A Sr substitutional on Ga in monoclinic Ga2O3 (charge +2, spin 3/2, on the Ga site with 6 O at a mean 2.00 Å, about Cs symmetry, nucleus: Ga with 4 O at 1.81 to 1.87 Å, 3.89 Å from the atom with the most spin, mean of 2 alike) was studied in PBEsol on HSE06 geometries (remark: a lower, rearranged state exists; a state with opposed spins is lower; the ground state is unsure; the isotropic part lacks core polarization), where its gallium-69 contact hyperfine constant equals -16.1 MHz and its ⁶⁹Ga anisotropic hyperfine parameter b (A∥ = a + 2b) equals -0.42 MHz. Within rev-vdW-DF2, the elementary step SiHCl3* → SiHCl2* + Cl* on the Si termination of NbSi2(10-12) at 5.2 nm⁻² I precoverage (1.53 nm² cell) is found to have a silicon-chlorine distance in the activated complex (bond being broken) of 2.35 Å, a magnitude of the TS imaginary frequency with the slab atoms held fixed of 100 cm⁻¹, a net Bader charge of the adsorbate at the transition state of -0.44 e and a zero-point energy correction to the forward activation energy of -0.03 eV. H2O2/Si(111):Cl, with each top-layer Si bonded to a single Cl (coverage 0.87 per nm², intact) was studied in r2SCAN+rVV10 (remark: at best metastable, as a reacted form is lower in r2SCAN+rVV10), where its shortest nonbonded distance from H of the adsorbed species to Cl of the substrate surface equals 2.62 Å, its largest change in d(O–H) from the free to the adsorbed molecule equals 0.003 Å and its largest adsorption-induced change in O-O bond length equals 0.000 Å. An O atom (bonded to 3 In; 2.75 Å from the defect) at interstitial H (charge -1; as a hydroxyl; nearest metals In at 2.7 Å, In at 2.8 Å, Zn at 2.9 Å, In at 3.2 Å and In at 3.3 Å) in non-crystalline In–Ga–Zn oxide with [In]:[Ga]:[Zn] = 10:1:1 was studied in r2SCAN (remark: not checked against measurements; a learned potential made the glass; it may ionize in a larger cell; metals trap two of the electrons, and in HSE06 such forms are almost never as stable as charge +1; without the cell's charged background, about 0.2 eV higher per unit of positive charge; with the core hole its sign may differ), where its initial-state oxygen 1s core-electron binding energy minus its mean value in the film without defects equals -0.36 eV and its initial-state O 1s core-level shift (CLS) from the same atom's binding energy in the pristine structure equals 0.04 eV. Within RPBE//rev-vdW-DF2, the dissociation of adsorbed CH3CH2I into CH2CH2I* and H* on Ru(0001) bearing 2.9 trimethylenemethane per nm² (1.02 nm² cell, tmm: trimethylenemethane) (remark: it binds differently on the clean surface; the clean surface's value is doubtful; further bonds break past the saddle) is found to have a TS energy shift, covered minus clean surface, gas-referenced of 2.76 eV. An ordered monolayer of the carboxylic acid C19H38O2 (R-COOH → RCOO* + ½ H2, R = octadecyl) on bare WC(0001), ending in W (3.9 molecules per nm², 2 per cell) was studied in BEEF-vdW on rev-vdW-DF2 geometries (remark: not checked against measurements; a carboxylate has bent over, and binds through its carbon too), where its per-molecule reaction energy ΔE_r (from the uncoated surface and gaseous reactant, ΔE_r < 0 favorable) equals -2.74 eV. An O atom (of a hydroxyl; neighbours Ga at 1.90 Å (which has 4 O), Zn at 1.98 Å (4 O), Zn at 2.46 Å (3 O); H at 0.987 Å; 0.99 Å from the defect) at interstitial H (charge -1; as a hydroxyl; nearest metals Ga at 2.4 Å, Zn at 2.5 Å, Zn at 2.6 Å, Zn at 2.6 Å and Ga at 2.7 Å) in amorphous gallium-zinc oxide (2:1 Ga:Zn) was studied in r2SCAN (remark: not checked against measurements; a learned potential made the glass; metals trap two of the electrons; includes a lasting rearrangement of the glass; without the cell's charged background, about 0.2 eV higher per unit of positive charge; with the core hole its sign may differ), where its initial-state oxygen 1s core-electron binding energy minus its mean value in the film without defects equals 0.96 eV and its initial-state O 1s core-level shift (CLS) from the same atom's binding energy in the pristine structure equals 1.28 eV. The complex formed by a Sc substitutional on Si and the C self-interstitial in 4H-SiC (4H polytype, charge 0, spin 1/2, on the quasi-cubic site of Si, about Cs symmetry, nucleus: C with 1 C at 1.29 Å, 2 Si at 1.86 Å and 1 Sc at 2.34 Å, with the most spin) was studied in HSE06, where its ¹³C hyperfine A-tensor eigenvalue closest to zero equals 14.0 MHz, its intermediate-magnitude principal value of the ¹³C hyperfine tensor equals 14.3 MHz, its largest-magnitude principal value of the ¹³C hyperfine tensor equals 106 MHz and its core polarisation term of the ¹³C isotropic HFCC equals -33.9 MHz. Within harmonic transition-state theory on r2SCAN+rVV10//rev-vdW-DF2, SiH2Cl2* → SiHCl2* + H* over Ni-terminated δ-Ni2Si(100) (axes b < a < c) in the presence of 13.4 Si per nm² (1.05 nm² cell) (remark: the same calculation in rev-vdW-DF2 missed its lab check on clean surfaces' barriers; the surface itself rearranges) is found to have a log10(k_f/s⁻¹) at 200 °C of 8.4, a log10(k_f/s⁻¹) at 300 °C of 9.0, a log10(k_f/s⁻¹) at 400 °C of 9.5, a log10 of the reverse rate coefficient in s⁻¹ per surface site at 300 °C, for unit coverages of the reacting species of -6.5 and a log10 of the reactive sticking probability at 300 °C of -3.2. Within ωB97M-V/SMD//B3LYP-D4, the intermediate in the aqueous cleavage of the Si-O bond of Si(OH)2-O in the ring Si(OH)2O(Si(OH)2O) (a cluster model of strained SiO2) by HF with H3O⁺ (3 further explicit waters, etchant at 1 mol/L, its parts already together, associative path; at this point: adduct) is found to have a Wiberg bond index (WBI) for the Si-O bond to the departing group of 0.48, an intrinsic atomic orbital partial charge on the central silicon atom of 1.95 e, an IAO charge q(O) of the leaving atom of -0.86 e and a new-bond Si–F Wiberg index of 0.54. the gas-phase ligand exchange In(CH3)3 + BBr3 → In(CH3)2Br + BBr2CH3 was studied in transition-state theory with Eckart tunneling on ωB97M-V//ωB97X-D3(BJ) (remark: not checked against measurements), where its decadic logarithm of the fraction of reactive collisions in the infinite-pressure limit at 100 °C equals -8.3, its decadic logarithm of the fraction of reactive collisions in the infinite-pressure limit at 200 °C equals -7.8, its decadic logarithm of the fraction of reactive collisions in the infinite-pressure limit at 300 °C equals -7.5 and its decadic logarithm of the fraction of reactive collisions in the infinite-pressure limit at 400 °C equals -7.3. An O atom (bonded to 3 In; 3.08 Å from the defect) at an O vacancy with one H 4.4 Å away (charge +1; as H on metal; the missing O was bonded to 1 In and 2 Ga; the metals nearest to the vacant site are Ga at 2.1 Å, Ga at 2.5 Å, In at 2.7 Å, In at 3.1 Å and Ga at 3.2 Å) in amorphous indium-gallium oxide (2:1 In:Ga) was studied in r2SCAN (remark: not checked against measurements; a learned potential made the glass; without the cell's charged background, about 0.2 eV higher per unit of positive charge; with the core hole its sign may differ), where its initial-state oxygen 1s core-electron binding energy minus its mean value in the film without defects equals -0.29 eV and its initial-state O 1s core-level shift (CLS) from the same atom's binding energy in the pristine structure equals 0.09 eV. Within HSE06, the complex formed by a Mg substitutional on Hf and a Ti substitutional on Hf in ordered Hf0.5Zr0.5O2 (space group Pc, #7) (an ordered alloy, in its lowest form at each charge) (remark: the pair may not be bound; the supercell may bias an open shell's anisotropy; its two charges lie on unlike sites or axes; not checked against measurements) is found to have a (-2/-3) charge transition level above the VBM at -1.5% hydrostatic volume change of 4.223 eV, a (-2/-3) charge transition level above the VBM at +1.5% hydrostatic volume change of 4.070 eV, a (-2/-3) charge transition level above the VBM at -2% biaxial strain in the (001) plane of 4.266 eV, a (-2/-3) charge transition level above the VBM at +2% biaxial strain in the (001) plane of 4.076 eV, a thermodynamic transition level ε(-2/-3) relative to the valence band maximum, uniaxial stress along [100] giving -1% strain of 4.114 eV and a thermodynamic transition level ε(-2/-3) relative to the valence band maximum, uniaxial stress along [100] giving +1% strain of 4.167 eV. Within r2SCAN-D4/SMD//B3LYP-D4, Si–O bond cleavage in Si(OH)3-OH by F⁻ in aqueous solution (4 further explicit waters, etchant at 1 mol/L, associative path) (remark: this method missed its lab check) is found to have a Gibbs free energy barrier at 25 °C (largest rise from the reactants or any preceding minimum) of 60.9 kJ mol⁻¹ and a log10 of the pseudo-first-order Eyring rate constant per bond in s⁻¹ at 25 °C and 1 mol/L etchant of 2.1. the pre-reaction complex of the gas-phase insertion Nb(CH3)3Cl2 + SiF2 → Nb(SiF2CH3)(CH3)2Cl2 (singlet) was studied in ωB97M-V//ωB97X-D3(BJ) (remark: not checked against measurements), where its enthalpy relative to the separated reactants at 298 K equals -19.3 kJ mol⁻¹. perovskite SrTiO3 with 2 Na for Sr and 1 O vacancy in 8 formula units (lowest arrangement found, stress-free, space group P1, pseudocubic axes a ≤ b ≤ c) was studied in r2SCAN+rVV10 (remark: not checked against measurements; the cell is polar, so this may be a frozen ferroelectric's response; its symmetry isn't settled; omits the quantum motion that keeps real SrTiO3 non-polar; includes local shifts around the defects), where its ionic polarisation using formal charges equals 9.9 μC cm⁻². The reaction O-AlEt2* + N2H4 → O-AlEt(NHNH2)* + C2H6 (co-reactant's ligand exchange; following O-H* + AlEt3 → O-AlEt2* + C2H6; the grafted Al is bonded to one O and one OH of the surface) on α-cristobalite SiO2(101) with a single-silanol surface concentration of 4.9 × 10¹⁴ cm⁻² (1.63 nm² cell) was studied in rev-vdW-DF2//r2SCAN+rVV10 (remark: not checked against measurements), where its reaction energy from separated reactants to separated products equals -0.63 eV, its reaction energy from separated reactants to separated products at the most favorable site found equals -1.57 eV, its ΔE (separated reactants → adsorbed products, before desorption) equals -0.88 eV and its desorption energy of the gas-phase product equals 0.25 eV. Au in an interstitial position in CaF2 (space group Fm-3m, #225) was studied in HSE06 (remark: the guest may have taken a host atom's site), where its distance between Au and its nearest neighbor F in the +3 charge state equals 1.90 Å, its distance between Au and its nearest neighbor F in the +2 charge state equals 2.07 Å and its distance between Au and its nearest neighbor Ca in the -1 charge state equals 2.58 Å. Within rev-vdW-DF2, the reaction cyclo[CCCH2CHCHCHCHCH2]* → cyclo[CCCH2CHCHCHCHCH]* + H* on Al/Cu-terminated θ-CuAl2(101) (remark: not checked against measurements) is found to have a reaction energy relative to isolated adsorbed species, without coadsorbate interactions of -0.15 eV. the splitting of the SiF-Si bond by NH2O⁻ at a (111)-type corner atom of a water-solvated ten-atom silicon cage with dangling bonds saturated by hydrogen (3 further explicit waters, etchant at 1 mol/L, associative path) was studied in PBE0-D3(BJ)/SMD//B3LYP-D4 (remark: this method missed its lab check), where its ΔG of the product complex vs. separated reactants (25 °C) equals -74.6 kJ mol⁻¹. Within transition-state theory on r2SCAN on r2SCAN+rVV10 geometries, one Xe atom in GeSe2 in non-crystalline form (remark: not checked against measurements; a learned potential made the glass; uncertain by an order of magnitude or more; a real film may be far more permeable; in some cells what the saddle joins is unconfirmed, or counted from a lower form of the glass, or the top is approximate, as no saddle converged) is found to have a lg P at 25 °C (permeability P in mol/(m·s·Pa), dilute permeant, median over 5 cells) of -41.6, a lg P at 200 °C (permeability P in mol/(m·s·Pa), dilute permeant, median over 5 cells) of -31.5 and a lg P at 400 °C (permeability P in mol/(m·s·Pa), dilute permeant, median over 5 cells) of -26.3. Within DD-RSH-CAM, a K substitutional on Al in ordered In0.75Al0.25As (space group P-43m, #215) (an ordered alloy) (remark: spin-orbit coupling matters here, and is left out; a charge may not be stable) is found to have an acceptor ionization energy (0/−) of 0.54 eV, a trap depth E_c − E_t (0/−) of 0.61 eV, a trap level E_t − E_v (−/2−) of 0.64 eV and a trap depth E_c − E_t (−/2−) of 0.51 eV. Within PBEsol on HSE06 geometries, Sc on Hf's site next to Ta on Hf's site in HfO2 (space group Pca21) (charge -1, spin 1/2, about C1 symmetry, nucleus: Ta with 7 O at 1.98 to 2.33 Å, part of the defect and with the most spin) (remark: transition-metal guests' couplings missed their lab check; the electron may be partly the host's own; the orbital term is left out, and may be large; the isotropic part lacks core polarization) is found to have a ¹⁸¹Ta anisotropic hyperfine parameter b (A∥ = a + 2b) of -68.9 MHz. Within r2SCAN+rVV10, the band of the symmetric N-H stretch of NH2 bonded to Si (one mode per cell) at the reacting site after the step N-H* + Hf(NMe2)4 → N-Hf(NMe2)3* + HNMe2 on β-Si3N4(0001) with 6.0 NH2 and 6.0 NH per nm² (1.5 nm² cell) (remark: not checked against measurements; the product may have lower forms) is found to have an integrated IR absorption intensity per cell, polarised along the surface normal of 0.8 km/mol. The complex formed by a Hf substitutional on Y and H in an interstitial position in cubic Y2O3 (space group Ia-3, #206) (charge 0, on the Y site with 6 O at 2.28 Å, atom: Hf with 6 O at 2.06 to 2.14 Å, part of the defect) was studied in PBEsol ΔSCF on r2SCAN geometries (remark: such values missed their lab check, which had only other elements; the frozen core may make Hf's shifts 10 to 20% too large), where its Hf 4f binding energy minus that of hafnium substituting for yttrium in charge state +1 equals -0.30 eV. silicon dangling bond with two Si neighbors and one O neighbor, near the interface between Si(001) and Al2O3 (0.6 Å into the Si from interface 2, the lower (001) face of Si against Al2O3, total charge 0, reaction: Si-H + HF → Si-F + H2) was studied in HSE06 (remark: one path at one site in one model; r2SCAN's zero-point terms may not suit the hybrids; not checked against measurements), where its relative energy of the transition structure (zero: neutral passivated defect alone + gaseous HF) equals 0.68 eV. the first transition structure for aqueous F⁻ scission of the Si-Si bond of the silicon cluster model Si(SiH3)F2-SiH3 (2 further explicit waters, etchant at 1 mol/L, associative path; at this point: Si-F forms) was studied in B3LYP-D4/C-PCM, where its r(Si–Si_leaving) equals 2.370 Å, its magnitude of the unstable-mode frequency equals 117 cm⁻¹, its silicon–fluorine separation along the forming bond equals 2.392 Å and its ∠(forming bond, bond to LG) equals 180 °. 2H-MoS2 (P63/mmc) with a substitutional Br_S density of 7.7×10²⁰ cm⁻³ (2.08% of the S sublattice) (bulk layered crystal, periodic array of neutral dopants, at the undoped r2SCAN+rVV10 lattice, site symmetry 3m, no spin-orbit coupling) was studied in r2SCAN on r2SCAN+rVV10 geometries (remark: not checked against measurements; another form is close in energy, and other methods may prefer it; its carriers are neither clearly free nor bound), where its atom-projected weight of Br at the conduction band edge E_C equals 1.8 % and its E_c(minority spin) − E_c(majority spin) equals 0.045 eV. Within BEEF-vdW on rev-vdW-DF2 geometries, an ordered monolayer of the carboxylic acid C12H24O2 (R-COOH → RCOO* + H*, R = undecyl, H* on a surface anion) on clean monoclinic ZrO2(-111) (4.51 molecules per nm², 2 per cell) (remark: not checked against measurements) is found to have a per-molecule reaction energy ΔE_r (from the uncoated surface and gaseous reactant, ΔE_r < 0 favorable) of -2.07 eV. Within r2SCAN-D4/SMD//B3LYP-D4, Mo–O bond cleavage in MoO2(OH)-OMoO2OH (MoO3 cluster model) by acetic acid in aqueous solution (3 further explicit waters, etchant at 1 mol/L, a path on which the metal first binds the new group) (remark: this method missed its lab check; the metal has fewer neighbors than in many solids, so may react far more easily than its film; the metal may hold too few waters; ωB97M-V's barriers on metals are below measured ones; forms with a further bridge, which can be much lower, were left out) is found to have a Gibbs free energy barrier at 25 °C (largest rise from the reactants or any preceding minimum) of 34.6 kJ mol⁻¹ and a log10 of the pseudo-first-order Eyring rate constant per bond in s⁻¹ at 25 °C and 1 mol/L etchant of 6.7. the ligand-exchange pathway from Ti(CH3)2Cl2 + Al(CH3)3 to Ti(CH3)3Cl + Al(CH3)2Cl in the gas phase was studied in ωB97X-D3(BJ), where its TS entropy at 298 K and 1 bar relative to separated reactants (singlet pathway, step 1 of 2) equals -178.2 J/(mol K) and its zero-point correction to the barrier measured from the separated reactants for step 1 of 2 on the singlet pathway equals 5.6 kJ mol⁻¹. gaseous Ti(C5Me5)(OMe)2 (name: dimethoxo(pentamethylcyclopentadienyl)titanium) was studied in G0W0@ωB97X-D3(BJ)//ωB97X-D3(BJ) (remark: not checked against measurements), where its electron binding energy of occupied level 13, numbered downward from the highest with degenerate levels taken together equals 14.6 eV, its electron binding energy of occupied level 14, numbered downward from the highest with degenerate levels taken together equals 14.6 eV, its electron binding energy of occupied level 15, numbered downward from the highest with degenerate levels taken together equals 14.7 eV, its electron binding energy of occupied level 16, numbered downward from the highest with degenerate levels taken together equals 14.9 eV, its electron binding energy of occupied level 17, numbered downward from the highest with degenerate levels taken together equals 15.4 eV and its electron binding energy of occupied level 18, numbered downward from the highest with degenerate levels taken together equals 16.9 eV.